## amorphous In-Ga-Zn-O (In:Ga:Zn = 1:3:2), O atom (bonded to 2 Ga and 1 Zn; 2.44 Å from the defect) at an O vacancy (charge 0; the missing O was bonded to 3 Ga; nearest metals Ga at 1.6 Å, Ga at 2.5 Å, Zn at 2.6 Å, Ga at 2.6 Å and Ga at 3.3 Å)
r²SCAN results
remark: not checked against measurements; a learned potential made the glass; with the core hole its sign may differ
O 1s binding energy shift without final-state effects, relative to the O average in the defect-free film: 0.00 eV
initial-state ΔBE(O 1s) vs. the same atom without the defect: -0.13 eV

## bixbyite diindium trioxide [Ia-3, #206], substitutional Cr on the In site, indium site of point symmetry C2, charge-neutral, total spin moment 3 μ_B per defect, defect density 1e20 cm⁻³
HSE06 (partly with r2SCAN force constants) + T-matrix and Boltzmann transport results
remark: the same calculation in r2SCAN missed its lab check; leaves out scattering by the defect's spin or reorientation
average phonon-defect scattering rate at 0.5 THz due to force-constant changes only: 0.0033 ns⁻¹
average phonon-defect scattering rate at 1 THz due to force-constant changes only: 0.056 ns⁻¹
average phonon-defect scattering rate at 1.5 THz due to force-constant changes only: 0.31 ns⁻¹
average phonon-defect scattering rate at 2 THz due to force-constant changes only: 1.2 ns⁻¹
average phonon-defect scattering rate at 3 THz due to force-constant changes only: 9.1 ns⁻¹
average phonon-defect scattering rate at 4 THz due to force-constant changes only: 16 ns⁻¹

## elementary step SiH3CH3* → SiH2CH3* + H* on NbSi2(10-12) (Si termination) with N(CH3)2 pre-adsorbed at 3.9 per nm², cell cross-section 1.53 nm^2
harmonic transition-state theory on RPBE//rev-vdW-DF2 results
remark: the layer rearranges into a higher form than its reference, and a lower one may exist; any barrier to entering the layer is left out
log₁₀ of the reaction probability per gas-surface collision at 300 °C, without blocking by the layer: -13.6

## dissociation of adsorbed Al(CH3)2Cl into adsorbed Al(CH3)Cl and CH3 on the Al/Sc-terminated Al3Sc(111) surface bearing 7.7 Br atoms per nm², cell cross-section 1.16 nm^2
rev-vdW-DF2 results
remark: this method missed its lab check on clean surfaces' barriers; it binds differently on the clean surface
TS energy shift, covered minus clean surface, gas-referenced: 2.31 eV

## β-Si3N4(0001) with 6.0 NH2 and 6.0 NH per nm², etch step (*N)2(*NH)Sn(NH2) + HF(g) + H2O(g) → (*N)2(*NH)SnF + H2O(g) + NH3(g) (HF replacing NH2, with H2O as the proton's relay; Sn in place of the reacting Si atom), 1.50 nm² cell
transition-state theory on RPBE//r2SCAN+rVV10 results
remark: r2SCAN+rVV10 missed its lab check on barriers; a proton is already shared or passed in the adsorbed state
log10 of the rate constant in s⁻¹ for reaction from the adsorbed state at 25 °C: 7.7
log10 of the rate constant in s⁻¹ for reaction from the adsorbed state at 250 °C: 9.7
log10 of the rate constant in s⁻¹ for reaction from the adsorbed state at 600 °C: 10.8

## bare Rh(111), O atom (in C5H7CuO2; bonded to C and Cu; one of 2 alike) of the adsorbed product of the step Cu(acac)2 → Cu(acac)* + acac*, coverage 1.01 per nm²
r2SCAN ΔSCF on r2SCAN+rVV10 geometries results
remark: its lab check passed, but had no case like this; the product may have lower forms
E_B(O 1s) (E_F = 0, calibrated to one experimental line): 530.88 eV

## a free-standing (001) film of 2 cation layers cut from tetragonal (P42/nmc) ZrO2, indexed on a 3.6 × 3.6 × 5.2 Å cell, with 2 H2O taken up on each face per 26 Å² cell
one-shot HSE06 on r2SCAN+rVV10 orbitals and geometries results
remark: the same calculation in r2SCAN+rVV10 missed its lab check; it may have no barrier to the lower form; only metastable
surface formation energy (mean of both faces, relative to the crystal and free H2O at 0 K): 0.12 J/m^2
[E(slab + n H2O) − E(bare slab) − n E(H2O)]/n: -0.838 eV

## clean (110) surface of molybdenum, C atom (bonded to H, 2 C and Ru, and to Mo of the surface) of intact adsorbed RuCp2, adsorbate coverage of 0.89 per nm²
r2SCAN+rVV10 results
remark: partly dissociated, with a bond stretched by over 18%
C–H bond length: 1.09 Å
shortest C-C bond distance: 1.52 Å
longest C–C bond length: 1.55 Å
C–Ru bond length: 2.33 Å
C(adsorbate)-Mo(surface) bond distance: 2.19 Å
height relative to the topmost heavy atom of the surface before adsorption: 2.3 Å

## free-standing puckered GeSe ML with F at one Se site
r2SCAN+rVV10 results
remark: such values missed their lab check
(+/0) charge transition level above the VBM: 0.54 eV
(+/0) charge transition level below the CBM: 1.06 eV
vacuum-aligned ε(+1/0): -4.45 eV

## S diffusion along the Σ11 (113)[1-10] symmetric tilt grain boundary in fcc Au
RPBE results
remark: the same calculation in r2SCAN missed its lab check
solute segregation energy from the preferred site in bulk gold (negative for binding): -0.31 eV

## amorphous In-Ga-Zn oxide (In:Ga:Zn = 2:1:1), Ga atom (neighbours O at 1.82, 1.88, 1.91 and 1.94 Å; nearest metal Zn at 2.89 Å; 2.55 Å from the defect) at interstitial H (charge +1; as a hydroxyl; nearest metals In at 2.5 Å, In at 2.5 Å, Ga at 2.5 Å, Ga at 2.5 Å and In at 2.9 Å)
r²SCAN results
remark: not checked against measurements; a learned potential made the glass; without the cell's charged background, about 0.2 eV higher per unit of positive charge; with the core hole its sign may differ
Ga 1s binding energy shift without final-state effects, relative to the Ga average in the defect-free film: 0.85 eV
initial-state ΔBE(Ga 1s) vs. the same atom without the defect: 0.42 eV

## bilayer of H-MoSeTe (Se-Mo-Te from the bottom) on H-MoSeTe (Te-Mo-Se from the bottom) in AbA AcA stacking, stacking order: bottom → top, anions: uppercase
r2SCAN+rVV10 results
remark: not checked against measurements
energy measured from that of the AbA BaB registry: 80.12 meV per unit cell
interlayer gap Δz between the interfacial atomic planes: 3.809 Å

## gaseous [GaBr3]2, name: gallium tribromide dimer
G0W0@ωB97X-D3(BJ)//ωB97X-D3(BJ) results
remark: not checked against measurements
binding energy of occupied level 2 counted down from the HOMO, degenerate levels counted once: 11.1 eV
binding energy of occupied level 3 counted down from the HOMO, degenerate levels counted once: 11.2 eV
binding energy of occupied level 4 counted down from the HOMO, degenerate levels counted once: 11.6 eV
binding energy of occupied level 5 counted down from the HOMO, degenerate levels counted once: 12.0 eV
binding energy of occupied level 6 counted down from the HOMO, degenerate levels counted once: 12.5 eV
binding energy of occupied level 7 counted down from the HOMO, degenerate levels counted once: 13.4 eV

## monolayer GaSe on a polar monolayer of α-In2Se3-type In2Te3, 2×2 on √3×√3 cells, rotated by 30°, the polar layer strained to fit, the polar layer's dipole towards GaSe, which lies on its fourfold side
optB86b-vdW results
remark: not checked against measurements
energy of the GaSe conduction band bottom minus the vacuum energy under the polar layer: -4.664 eV

## solid Fe(C11H19Si)2 (C11H19Si has SMILES CC(C)(C)[Si](C)(C)[c-]1cccc1), molecular crystal, space group Pbcn, 4 formula units per primitive cell
rev-vdW-DF2 results
Fe-C bond length (avg.): 2.037 Å
nearest C–C distance between neighbouring molecules: 3.17 Å
nearest H–H distance between neighbouring molecules: 2.15 Å
nearest C–H distance between neighboring molecules: 2.84 Å

## bare monoclinic HfO2(-111), ligand transfer O* + TaF5 → O-TaF4* + F*, which hands F to a top Hf atom (originally bonded to 6 O), 1.31 nm² cell
r2SCAN+rVV10 results
fluorine-hafnium distance in the transition-state geometry, for the bond that forms: 2.50 Å
tantalum-oxygen distance in the transition-state geometry, for the bond that forms: 2.19 Å
r(Ta-F) at the TS, bond broken: 2.01 Å
lower bound on ν‡, the imaginary frequency at the saddle point: 71 cm-1

## transition state of the gas-phase protolysis Sb(N(CH3)2)3 + CH3OH → Sb(N(CH3)2)2(CH3O) + HN(CH3)2, via the spin-singlet route
ωB97X-D3(BJ) results
d(Sb–N) of the breaking bond: 2.17 Å
Sb–N Mayer BO (bond being broken): 0.65
d(H–O) of the breaking bond: 1.28 Å
H–O Mayer BO (bond being broken): 0.44
forming Sb–O bond length: 2.47 Å
Mayer bond order (MBO) of the Sb–O bond being formed: 0.33

## H-terminated Si(110) with an additional 9.6 H per nm², recoil ejection of SiH3 from the surface, single 8.292 eV recoil event, entire SiH3 fragment knocked perpendicularly away from the surface, initially held by 1 Si–Si bond with its Si atom 2.44 Å lower than the highest atom, lateral cell area 1.25 nm², 0 K
r2SCAN molecular dynamics results
change in SiH3 height from 0 to 7.39 fs: 0.53 Å
change in SiH3 height from 0 to 14.99 fs: 1.04 Å
change in SiH3 height from 0 to 22.61 fs: 1.54 Å
change in SiH3 height from 0 to 29.8 fs: 2.00 Å
change in SiH3 height from 0 to 37.55 fs: 2.50 Å
change in SiH3 height from 0 to 45.65 fs: 3.01 Å

## wurtzite AlN [P63mc], Sb on N's site, net spin 0 μB at charge +4 and 1 μB at charge +3, in a metastable form at charge +3
HSE results
remark: one charge is never the lowest (negative U); the spin is unsure; an unsure charge correction
mass-weighted lattice relaxation ΔQ between the +4 and +3 charge states: 5.71 amu^½ Å
maximum atomic displacement between charge states +4 and +3: 0.44 Å

## ZrO2:Sn (Pca2₁, Sn on 6.25% of cation sites), Zr30Sn2O64 SQS (one configuration), (111) film strained biaxially by +2%, collective polarization reversal, anions crossing the cation planes, Pbcm-mediated
r²SCAN results
remark: not checked against measurements
polarization switching barrier: 172.7 meV per formula unit
ΔE(reversed − initial), same dopant site occupancy: 6.7 meV per formula unit
half of the polarisation reversal 2P_s along the c-axis: 76.9 μC/cm2

## the reaction Ti(CH3)2Cp2* → Ti(CH2)(CH3)Cp2* + H* on Si/Ti-terminated C54-TiSi2(131) (axes a < b < c)
harmonic transition-state theory on RPBE//rev-vdW-DF2 results
remark: the barrier may be too low, as DFT didn't follow the whole path
decadic logarithm of the forward rate coefficient in s⁻¹ at 200 °C: 1.7
decadic logarithm of the forward rate coefficient in s⁻¹ at 300 °C: 3.3
decadic logarithm of the forward rate coefficient in s⁻¹ at 400 °C: 4.5
log10 of the reaction probability per incident gas molecule at 300 °C: -11.1

## clean (111) surface of iridium, C atom (bonded to H, O and 2 C; one of 4 alike) of intact adsorbed Ti(OiPr)4, adsorbate coverage of 0.63 per nm²
PBEsol ΔSCF on r2SCAN+rVV10 geometries results
remark: its lab check passed, but had no case like this
E_B(C 1s) (E_F = 0, calibrated to one experimental line): 285.82 eV

## initially bare cubic TaN(100), then modified (added O: 10.4 per nm²), recoil ejection of O from the surface, kick along the outward normal to the O atom, which has 2 O-Ta bonds to the surface and is outermost, 0.77 nm² cell at 0 K
r²SCAN results
mean O–Ta anchoring bond length, pre-kick: 1.96 Å
atoms-in-molecules (AIM) charge on the kicked O before the impulse: -1.13 e
pre-recoil average Bader net charge of the tantalum atoms bonded to it: 2.58 e

## diffusion of the pair of substitutional P and a vacancy on Co sites along the Σ5 (310)[001] symmetric tilt grain boundary in fluorite CoSi2
RPBE results
remark: not checked against measurements; the defect's lowest form includes an antisite, and might come apart; a path might leave an antisite behind; a lower path may exist
migration energy barrier in the [001] direction: 3.74 eV
migration energy barrier in the [1-30] direction: 4.31 eV
minimum migration barrier over directions, relative to the bulk value: 1.79 eV
migration barrier in the easiest direction minus the bulk's, plus the segregation energy: -0.56 eV

## the aqueous equilibrium [Ce(H2O)8]³⁺ + C2H3O3⁻ ⇌ [Ce(C2H3O3)(H2O)7]²⁺ + H2O, ligand, in any protonation state: glycolate
PBE0-D3(BJ)/SMD//B3LYP-D4 with no outer waters results
remark: the same calculation in ωB97M-V/SMD missed its lab check; the method's mean absolute error on like measurements is 10.0 log units
log10 of the stability constant at 25 °C: 5.3

## amorphous In-Ga-Zn oxide (In:Ga:Zn = 5:1:3), O atom (bonded to 3 In and 1 Zn at 2.00 to 2.32 Å), defect-free, quenched sample 6
r²SCAN results
remark: such values missed their lab check; a learned potential made the glass
nuclear quadrupole coupling constant C_Q of ¹⁷O: 1.91 MHz
EFG asymmetry parameter η: 0.57

## thermal ALD of Ni on Ni(111) from Ni(acac)2, then O2, then H2, doses: 10 Pa for 2 s then 100 Pa for 10 s then 100 Pa for 10 s, with 5 s purges, acac: acetylacetonate
a mean-field microkinetic model on optB88-vdW//rev-vdW-DF2 (worse than guessing on published processes) results
remark: this model missed its lab check; the model has no sink for the precursor's carbon, so any that stays limits growth; self-limited growth
net growth per cycle (GPC) of Ni at 200 °C: 1.1 atoms/nm²
net growth per cycle (GPC) of Ni at 300 °C: 1.6 atoms/nm²
net growth per cycle (GPC) of Ni at 400 °C: 1.6 atoms/nm²

## hydroxylated (0001) surface of α-Al2O3 at a bridging OH coverage of 15.3 nm⁻², band of the rock of CH3 bonded to Si (the 2nd highest in wavenumber of 3 such; 2 modes per cell) at the reacting site before the step O-SiMe3* + ZnEt2 → O-ZnEt* + SiMe3Et (earlier: SiMe3(NMe2) binds at O-H and loses NMe2 as HNMe2), supercell cross-section 1.4 nm²
rev-vdW-DF2 results
remark: not checked against measurements
integrated IR absorption intensity per cell, polarised along the surface normal: 1.3 km/mol

## intact Al-O bond near the Al2O3/4H-SiC interface on the (0001) face, 1.3 Å into the amorphous Al2O3 from interface 1, the Si face, (0001), of 4H-SiC against Al2O3, total charge 0, reaction: Al-O + H2 → Al-H + H-O
r2SCAN+rVV10 results
remark: one path at one site in one model; the bonds that change differ from those named; not checked against measurements
energy change from the isolated neutral site and gaseous H2 to the initial state: 0.48 eV
apparent activation energy relative to the separated neutral site and gas-phase H2: 1.68 eV
ΔE_FS vs. neutral site + H2(g): 1.34 eV

## lead zirconate titanate 50/50 [R3m, #160], substitutional Re on the Ti site, using elemental reference phases for the atomic chemical potentials
r2SCAN with HSE06 band edges results
remark: not checked against measurements
energy of defect formation with the Fermi level at the gap centre: 5.15 eV
equilibrium charge state for a mid-gap Fermi level: 2 e

## an O vacancy in amorphous In-Si oxide (In:Si = 5:1), mean over sites, Fermi level at the conduction band minimum, against ½O2
HSE06 (relaxed in HSE06) results
remark: a learned potential made the glass; not checked against measurements
E_f (q = +2): 2.77 eV

## molybdenum mononitride [Pnma, #62], He bound to the Mo vacancy
r2SCAN+rVV10 on rescaled r2SCAN geometries results
remark: not checked against measurements
log10 of the vacancy concentration per host atom required to trap 50% of the He at 100 °C: -43.2
log10 of the vacancy concentration per host atom required to trap 50% of the He at 400 °C: -24.3
log10 of the vacancy concentration per host atom required to trap 50% of the He at 800 °C: -15.5